Computed values

With AM05, we obtain for TaAl4 (R-3m) a mean density of states in a window of roughly ±0.2 eV centred on E_F of 0.499 states/eV per atom.
With DD-r2SCANH, we obtain for SrMgSbH (P3m1) a calculated lowest direct bandgap of 3.138 eV.
With PET-OMAD-S (machine-learned potential), we obtain for CdZnSeTe (R3m) a mean atomic volume of 28.0 A^3/atom.
Calculations on TaIrCu (Cmcm) with PBEsol yield a lowest optical-branch frequency at the BZ center (negative for an imaginary mode) of 58.29 cm⁻¹.